Calculated properties

Formula  Symmetry  Method  Result
Sr2Fe2Ge2C  C2/m, No. 12  r2SCAN meta-GGA  avg. Bader vol. (Sr) 18.9 Å3; avg. Bader vol. (Fe) 14.8 Å3; avg. Bader vol. (Ge) 27.4 Å3; avg. Bader vol. (C) 16.0 Å3
intermetallic Sr2Zn3In5  P-4m2, No. 115  r2SCAN meta-GGA  avg. Bader vol. (Sr) 21.0 Å3; avg. Bader vol. (Zn) 21.7 Å3; avg. Bader vol. (In) 28.7 Å3
Ba2Pt4AgGa3  P-4m2  r2SCAN meta-GGA  minimum platinum–gallium bond distance d_min 2.54 Å; minimum platinum–silver bond distance d_min 2.71 Å; minimum barium–platinum bond distance d_min 3.38 Å
Rb2Ga2Sb2Se  C2/m  r2SCAN+rVV10  electron density-of-states effective mass 0.53 m_0; N_c at 300 K 9.7e+18 per cm³; energy separation between the two lowest conduction bands 1.61 eV; m_h* 0.39 m_0; valence-band density-of-states effective mass 1.0 m_0; effective density of states for holes at T = 300 K 2.6e+19 per cm³
LiMnInCl6  P42nm  r2SCAN+U  net spin moment 0.00 μ_B/atom
silver cadmium aluminum sulfide AgCd2AlS4  I-42m, No. 121  r2SCAN meta-GGA  shear modulus G 18.9 GPa; tensile modulus 51.5 GPa; Poisson coefficient 0.37; density 4.35 g cm⁻³; inverse volume compressibility 64.2 GPa; Ranganathan–Ostoja-Starzewski anisotropy index 1.0
lutetium nickel osmium silicide LuNiOsSi2  I-4m2, No. 119  r2SCAN meta-GGA  principal EFG component V_zz at the Lu site -9.07 ×10²¹ V/m²; Lu quadrupolar asymmetry parameter η_Q 0.00; absolute value of the nuclear quadrupole coupling constant of lutetium 766 MHz; highest pure quadrupole resonance frequency of lutetium 164 MHz; principal EFG component V_zz at the Ni site -1.99 ×10²¹ V/m²; Ni quadrupolar asymmetry parameter η_Q 0.00
intermetallic Y5Ir2  C2/c, No. 15  r2SCAN meta-GGA  DOS at E_F with SOC 0.85 per eV per atom; E_coh (SOC) 5.42 eV per atom
CeThN3H  P3m1, No. 156  r2SCAN meta-GGA  splitting of the top two valence bands 0.31 eV
Y3Mg3Pd2Pt  P-62m  r2SCAN meta-GGA  Re(ε) at 633 nm -7.5; imaginary permittivity ε″ at 633 nm 14
intermetallic MnCo3Al4  P4/mmm, No. 123  r2SCAN meta-GGA  net spin moment 0.25 μ_B/atom
scandium molybdenum silicide ScMoSi  Pnma, No. 62  r2SCAN meta-GGA  stiffness coefficient c11 262 GPa; stiffness coefficient c12 111 GPa; stiffness coefficient c13 82.8 GPa; stiffness coefficient c22 212 GPa; stiffness coefficient c23 96.2 GPa; stiffness coefficient c33 308 GPa
IrO3  R-3c  r2SCAN meta-GGA  Re(ε) at 633 nm -0.51; imaginary permittivity ε″ at 633 nm 8.2
lanthanum iron gallium carbide La2Fe2Ga2C  C2/m, No. 12  r2SCAN meta-GGA  number of electrons in occupied 5d states per La atom 2.1; centroid of the occupied La 5d PDOS (E_F = 0) -2.33 eV; number of electrons in occupied 4f states per La atom 0.2; centroid of the occupied La 4f PDOS (E_F = 0) -1.65 eV; number of electrons in occupied 3d states per Fe atom 6.6; centroid of the occupied Fe 3d PDOS (E_F = 0) -2.53 eV
YbCoIn5  P4/mmm  r2SCAN meta-GGA  unscreened free-electron (Drude) plasma energy 2.96 eV; smallest principal Drude plasma energy ħω_p 2.88 eV; energy of the lowest plasmon mode 12.36 eV; plasmonic quality factor −ε_1/ε_2 at 633 nm 0.23; total solar absorptance of an opaque surface 35 %; visible light transmittance of a 10 nm film 14 %
niobium vanadium boride NbVB4  Immm, No. 71  r2SCAN meta-GGA  absolute value of the nuclear quadrupole coupling constant of vanadium 2.37 MHz; highest pure quadrupole resonance frequency of vanadium 0.497 MHz; principal EFG component V_zz at the B site 0.30 ×10²¹ V/m²; B quadrupolar asymmetry parameter η_Q 0.28; absolute value of the nuclear quadrupole coupling constant of boron 0.290 MHz; highest pure quadrupole resonance frequency of boron 0.147 MHz
TiNF  P4/nmm, No. 129  HSE06 hybrid DFT  theoretical smallest direct gap 2.24 eV; theoretical SOC-corrected band gap 1.52 eV
intermetallic NbAu  Cmme, No. 67  r2SCAN meta-GGA  number of electrons in occupied 4d states per Nb atom 4.2; centroid of the occupied Nb 4d PDOS (E_F = 0) -2.08 eV; number of electrons in occupied 5d states per Au atom 9.6; centroid of the occupied Au 5d PDOS (E_F = 0) -4.96 eV
monetite (CaHPO4)  P1, No. 1  r2SCAN meta-GGA  number of electrons in occupied 1s states per H atom 0.4; barycentre of the filled part of the H 1s band referenced to the valence band edge E_v -7.57 eV; number of electrons in occupied 3p states per P atom 1.1; barycentre of the filled part of the P 3p band referenced to the valence band edge E_v -4.81 eV; number of electrons in occupied 2p states per O atom 5.1; barycentre of the filled part of the O 2p band referenced to the valence band edge E_v -2.66 eV
radium gadolinium fluoride RaGd2F8  C2/m, No. 12  r2SCAN meta-GGA  magnetisation μ_0M 0.99 T
intermetallic Y3IrAg2  P-3m1, No. 164  r2SCAN meta-GGA  bulk modulus B_0 92 GPa
lanthanum indium telluride LaInTe2  Amm2, No. 38  r2SCAN+rVV10  stiffness coefficient c11 84.4 GPa; stiffness coefficient c12 40.9 GPa; stiffness coefficient c13 30.1 GPa; stiffness coefficient c22 89.5 GPa; stiffness coefficient c23 25.5 GPa; stiffness coefficient c33 100 GPa
cesium yttrium tin chloride CsYSn2Cl8  P-1, No. 2  r2SCAN+rVV10  average QTAIM charge of Cs 0.88 e; average QTAIM charge of Y 2.19 e; average QTAIM charge of Sn 1.33 e; average QTAIM charge of Cl -0.71 e
CrH2P3O10·2H2O  P2/c  r2SCAN+U+rVV10  hole eff. mass (in-plane) 4.0 m_0; valence-band density-of-states effective mass 4.7 m_0; effective density of states for holes at T = 300 K 2.6e+20 per cm³; VB1–VB2 splitting in the spin channel of the VBM 0.00 eV; E_VBM − E_VBM(opposite spin) 1.14 eV